Simulation summary

Compound  Symmetry  System  Method  Remark  Result
hydroxylated α-Al2O3(0001) surface with 15.3 bridging OH groups per nm²  -  Ni atom (in C5H5Ni; bonded to 5 C, and to 3 O of the surface) of the adsorbed product of the step O-H* + NiCp2 → O-Ni(C5H5)* + CpH, coverage 0.73 per nm²  r2SCAN on r2SCAN+rVV10 geometries  the product may have lower forms  ground-state partial charge on Ni from Bader analysis 1.08 e; final-state partial charge on Ni from Bader analysis, including the charge of the core hole 0.98 e; ground-state local spin moment of Ni 1.49 μB; local spin moment of Ni in the presence of the core hole 0.48 μB; change in adsorbate Bader electron population from the ground state to the core-hole state (overestimates electron transfer) 0.45
Si diffusion along the coherent interface of W(001) with TiN(001)  -  matched at 1:1 surface cells, rotated by 0°, TiN strained by 5.9% and 5.9%  r2SCAN  this method missed its lab check; an idealized interface  ΔE_seg (reference: most stable solute site in bulk W, negative = segregation favored) -0.25 eV
a shorted capacitor of polar (Pca21) Hf0.5Zr0.5O2 (001) between Ta-ended TaN(111) electrodes  -  8 cation planes thick, ordered alloy, rock-salt TaN strained to fit the film, abrupt single-domain model, polarization counted from cubic fluorite, with 1/2 O removed and 1/2 N added for each outermost cation at its top interface, polarized away from the top interface  r2SCAN+rVV10  the same calculation in HSE06 missed its lab check; an electrode reconstructed  conduction-band offset from the electrode Fermi level (P away from the interface) 1.36 eV; conduction-band offset from the electrode Fermi level (P toward the interface) 1.85 eV; E_F − E_V at the interface that the polarisation points away from 3.26 eV; hole barrier height for polarization directed toward the interface 2.77 eV
amorphous phase of MgSiO3  -  reaction Mg-O + NH3 → Mg-NH2 + H-O of one molecule with one Mg-O bond, at one 1.96 Å bond picked as typical, with the attacked Mg bonded to 4 O, and the leaving O to 1 Si and 3 Mg at angles of 90°, 95° and 156° to the bond  r2SCAN on r2SCAN+rVV10 geometries  the same calculation in r2SCAN+rVV10 missed its lab check on reaction energies; a learned potential made the glass; other bonds change too; the search is unsure in glasses with a metal; the attacked bond doesn't fully break  net reaction energy E_rxn (reference: molecule in vacuum and empty glass matrix, negative values favorable) 1.63 eV
Li and Ta co-doped wurtzite GaN (4.17% and 4.17% of cation sites, respectively)  -  stress-free, one quasi-random Ga44Li2Ta2N48 cell  r2SCAN  the same calculation in r2SCAN+rVV10 missed its lab check  in-plane optical dielectric constant (perpendicular to c) 5.49; ε_∞ parallel to c 5.69
an N dangling bond (backed by three Ga) near the interface of SiO2 on the polar faces of GaN  -  0.8 Å into the GaN from interface 2, the N face, (000-1), of GaN against SiO2, total charge 0, reaction: N-H + H′2 → N-H′ + HH′  RPBE + transition-state theory with a kT/h prefactor  one path at one site in one model; not checked against measurements  common logarithm of the forward rate coefficient in s⁻¹, with zero-point correction, at 125 °C -14.6; common logarithm of the forward rate coefficient in s⁻¹, with zero-point correction, at 400 °C -3.1; log10(k_rev/s⁻¹) with zero-point energy correction at 125 °C -14.5; log10(k_rev/s⁻¹) with zero-point energy correction at 400 °C -3.1
zinc blende GaP  #216  migration of the As_P–V_P pair, path: the lowest for long-range travel, charge -1  HSE06  a rival form or path lies close; not checked against measurements  lowest principal component of the activation elastic dipole tensor, transition state minus the orientation average of the ground state (positive if the crystal expands) -6.4 eV; ΔP_2 (ΔP_1 ≤ ΔP_2 ≤ ΔP_3), principal values of the saddle-point elastic dipole minus the orientation-averaged ground-state dipole, positive = expansive 4.7 eV; highest principal value of the activation elastic dipole tensor (saddle point minus orientation-averaged ground state, positive for expansion) 14.6 eV
V atom occupying an Ni site in amorphous Ni60Nb40  -  mean over sites  r2SCAN  a learned potential made the glass  V Bader charge 0.46 e; V_Bader(V) 11.8 Å³; magnetic moment on V 0.6 μB; nearest-neighbor distance of V 2.36 angstrom